DFT results

kesterite Cu2ZnGeS4, Fe at the Zn position | r2SCAN with HSE06 band edges | transition level above valence band (+1/0) 0.43 eV | transition level below conduction band (+1/0) 1.47 eV | transition level above valence band (0/-1) 1.73 eV | transition level below conduction band (0/-1) 0.18 eV
Cu2CdGeTe2S2 (C2), Li on Cd's site | HSE06 hybrid DFT | transition level above valence band (0/-1) 0.04 eV | transition level below conduction band (0/-1) 1.01 eV
monoclinic LiTiF5 (C2/c), S at the F position, atomic position 4e: 0, 0.93, 0.25 | DD-RSH-CAM (remark: further charges may be stable) | transition level above valence band (+3/0) 6.35 eV | transition level below conduction band (+3/0) 4.45 eV | transition level above valence band (0/-1) 7.43 eV | transition level below conduction band (0/-1) 3.38 eV
rhombohedral MgCdO2 (R3m), H interstitial | HSE06 hybrid DFT | transition level above valence band (+1/0) 2.11 eV | transition level below conduction band (+1/0) 0.06 eV